Calculated properties

[rev-vdW-DF2 on r2SCAN+rVV10 geometries] amorphous SiO2 of ordinary density, built by bond switching, reaction Si-O + H2O → Si-OH + H-O of one molecule with one Si-O bond, at one 1.61 Å bond picked as typical, with the attacked Si bonded to 4 O, and the leaving O to 2 Si at an angle of 166° to the bond (remark: barely checked against measurements; the glass is a bond-switching model; probably about 0.2 eV too low, to judge by coupled cluster on molecules; the highest of 2 saddles; the attacked bond doesn't fully break; a higher saddle may lie on the way): transition-state energy (relative to the free gas and the empty glass) = 1.42 eV, activation barrier (from the molecule's lowest state beside the bond) = 1.77 eV